r²SCAN predicts that Cs2YbBr4 (space group I4/mmm) has an energy of formation of -2.36 eV/atom.
AM05 predicts that MgPb2SnSe2S2 (space group P21/m) (remark: doubtful: it includes the strain energy of another functional's geometry) has an energy of formation of -0.71 eV/atom.
HSE06 gives monoclinic Y2Sc8AlGaN12 (space group Cm) an energy of formation of -1.75 eV/atom.
r2SCAN+D3(BJ) predicts that a sheet of MgV2Cl6 (space group C2/m) (1 layer) (remark: not the ground state) has an energy of formation of -1.83 eV/atom.